Calculations on NiAs-type aluminum phosphide (space group P63/mmc) (at 2 GPa) with PBEsol yield a density of states within about 0.2 eV of the Fermi energy of 0.177 states/eV per atom and an average electron speed at the Fermi level of 5.757 10⁵ m/s. Calculations on tetragonal PtBaSi3 (space group I4mm) with OFR2 yield a density of states within about 0.2 eV of the Fermi energy of 0.344 states/eV per atom. Calculations on Hf2Ge (space group I4/mcm) (-1% biaxial strain in the (001) plane) with MN15-L yield a density of states within about 0.2 eV of the Fermi energy of 0.366 states/eV per atom. With HSE06, we obtain for SnSiGe2 (space group Fmm2) (+4.5% biaxial strain in the (010) plane) a density of states within about 0.2 eV of the Fermi energy of 0.045 states/eV per atom. With PBEsol, we obtain for Mg4Cu3Ga (space group P4/mmm) (on the lattice of Mg4Au3Ga) (remark: doubtful) a density of states within about 0.2 eV of the Fermi energy of 0.354 states/eV per atom. Calculations on InGaPSb (space group R3m) (+2.4% uniaxial strain along [0001]) with PBEsol yield a density of states within about 0.2 eV of the Fermi energy of 0.102 states/eV per atom, a total energy per atom referenced to zero strain of 4.584 meV per atom and a uniaxial normal stress (compression negative) of 2.198 GPa. With LDA (VWN), we obtain for rhombohedral Ir3CoNb2 (space group R-3m) a density of states within about 0.2 eV of the Fermi energy of 1.353 states/eV per atom and a largest single-site spin moment (m_max) of 0.000 Bohr magnetons. With r2SCAN, we obtain for Y3PdAg2 (space group P4/mmm) a density of states within about 0.2 eV of the Fermi energy of 0.673 states/eV per atom. Calculations on hexagonal Fe3SnGe2 (space group P6/mmm) (-0.5% uniaxial strain along [11-20]) with rev-vdW-DF2 yield a density of states within about 0.2 eV of the Fermi energy of 1.109 states/eV per atom, a spin polarization P close to the Fermi level of -42.80 % and a largest single-site spin moment (m_max) of 1.431 Bohr magnetons. Calculations on tetragonal AgRu4Nb3 (space group I4/mmm) (on the lattice of Nb3Ru4Cu) with r2SCAN yield a density of states within about 0.2 eV of the Fermi energy of 0.333 states/eV per atom. With HSE06, we obtain for tetragonal CuMoCo (space group P4/nmm) (on the lattice of TiMoCu) a density of states within about 0.2 eV of the Fermi energy of 0.381 states/eV per atom. Calculations on cubic Mn4TiSc (space group F-43m) (-3% biaxial strain in the (111) plane, other dimensions held) with WC yield a density of states within about 0.2 eV of the Fermi energy of 1.228 states/eV per atom, a spin polarization P close to the Fermi level of 22.83 % and a largest single-site spin moment (m_max) of 0.580 Bohr magnetons. With rVV10+SOC, we obtain for trigonal SnSeTe (space group P3m1) a density of states within about 0.2 eV of the Fermi energy of 0.584 states/eV per atom. With r2SCAN, we obtain for tetragonal Ni2IrY3 (space group P4/mmm) (remark: doubtful) a density of states within about 0.2 eV of the Fermi energy of 0.559 states/eV per atom. Calculations on RuRh4Al5 (space group P4/mmm) with HSE06 yield a density of states within about 0.2 eV of the Fermi energy of 0.156 states/eV per atom, a modulus of rigidity (Hill average) of 128.2 GPa, a Hill-averaged Young's modulus of 321.8 GPa, an elastic stiffness c11 of 398.9 GPa, an elastic stiffness c12 of 135.9 GPa and an elastic stiffness c13 of 122.8 GPa. With r2SCAN+rVV10, we obtain for hexagonal MoTiS2Se2 (space group P-6m2) a density of states within about 0.2 eV of the Fermi energy of 0.396 states/eV per atom. With PBEsol, we obtain for orthorhombic Al5NAs4 (space group Imm2) (on the lattice of Ga5NAs4) a density of states within about 0.2 eV of the Fermi energy of 0.020 states/eV per atom. With optB88-vdW, we obtain for orthorhombic PbHf2 (space group Cmcm) (on the lattice of Ti2Pb) a density of states within about 0.2 eV of the Fermi energy of 0.697 states/eV per atom. Calculations on tetragonal SnY2La (space group P4/mmm) with TASK yield a density of states within about 0.2 eV of the Fermi energy of 1.142 states/eV per atom. Calculations on orthorhombic VNb2N3 (space group Amm2) with WC yield a density of states within about 0.2 eV of the Fermi energy of 0.166 states/eV per atom. Calculations on rhombohedral Sn4NiPd2 (space group R-3m) with HSE12s+SOC yield a density of states within about 0.2 eV of the Fermi energy of 0.298 states/eV per atom. Calculations on hexagonal PtTiSi (space group P63mc) with PBEsol yield a density of states within about 0.2 eV of the Fermi energy of 0.334 states/eV per atom, a modulus of rigidity (Hill average) of 75.50 GPa, a Hill-averaged Young's modulus of 198.2 GPa, an elastic stiffness c11 of 328.5 GPa, an elastic stiffness c12 of 173.3 GPa and an elastic stiffness c13 of 115.3 GPa. With r2SCAN, we obtain for orthorhombic Al2IrRu2Ti (space group Cmmm) a density of states within about 0.2 eV of the Fermi energy of 0.344 states/eV per atom. With SCAN, we obtain for ScMgPd6 (space group P4/mmm) a density of states within about 0.2 eV of the Fermi energy of 0.907 states/eV per atom. With r2SCAN+SOC, we obtain for MgHfAg4 (space group Cmmm) (at 3 GPa) a density of states within about 0.2 eV of the Fermi energy of 0.370 states/eV per atom. With HISS, we obtain for hexagonal Zn5Mg (space group P-62m) (remark: doubtful) a density of states within about 0.2 eV of the Fermi energy of 0.244 states/eV per atom. Calculations on tetragonal RuMoBaAs2 (space group I-4m2) with SCAN yield a density of states within about 0.2 eV of the Fermi energy of 0.853 states/eV per atom. With r2SCAN, we obtain for Co2HfGe2 (space group I4/mmm) a density of states within about 0.2 eV of the Fermi energy of 0.517 states/eV per atom. Calculations on RhMn (space group Pm-3m) (on the lattice of RhGa) with r2SCAN+SOC yield a density of states within about 0.2 eV of the Fermi energy of 0.788 states/eV per atom, a largest single-site spin moment (m_max) of 3.682 Bohr magnetons and a magnitude of the largest atomic orbital magnetic moment of 0.017 Bohr magnetons. When unstrained RhMn (tetragonal CuAu (L1_0) type, P4/mmm) is measured, the ordered moment is 2.3 μB (for Mn, 77 K, neutron diffraction). Calculations on V4InGaC2 (space group P-6m2) with r2SCAN+D3(BJ)-ATM yield a density of states within about 0.2 eV of the Fermi energy of 0.587 states/eV per atom. Calculations on orthorhombic Ga2Ni3Y (space group Cmmm) with HISS yield a density of states within about 0.2 eV of the Fermi energy of 0.528 states/eV per atom. With r2SCAN, we obtain for orthorhombic ReW2 (space group Cmmm) a density of states within about 0.2 eV of the Fermi energy of 0.675 states/eV per atom.